With r²SCAN ΔSCF, we obtain for As on Si's site next to interstitial Cl in diamond cubic Si (Fd-3m) (charge 0, atom: Cl with 1 Si at 2.06 Å, part of the defect) (remark: such values missed their lab check, which had only other elements; one k-point can split like atoms by about 0.3 eV) a Cl 2p BE shift referenced to the Cl_i defect with charge +1 of -1.58 eV, a Cl 2p initial-state CLS vs. Cl_i (q = +1) of -1.67 eV and a final-state contribution to the Cl 2p core-level shift relative to interstitial Cl in charge state +1 of 0.09 eV. Calculations on V_O–Cl_O in cubic copper(I) oxide (Cu2O) (Pn-3m) (charge -1, atom: Cl with 5 Cu at 2.15 to 2.72 Å, part of the defect) with HSE06 ΔSCF on r²SCAN geometries (remark: such values missed their lab check, which had only other elements) yield a Cl 2p BE shift referenced to the chlorine-on-oxygen defect with charge +1 of -4.24 eV.